Computed values

Ge2 La1 O7 Sc1 (No. 5) / DFT-r2SCAN / calculated band gap Eg: 4.66 eV
As4 Cu2 Sr3 Zn2 (No. 164) / DFT-r2SCAN / calculated band gap Eg: 0.00 eV
Sr2P7Br (P213) / DFT-r2SCAN / calculated band gap Eg: 2.40 eV
Ga5 Ge1 La3 O14 (No. 150) / DFT-r2SCAN / calculated band gap Eg: 4.14 eV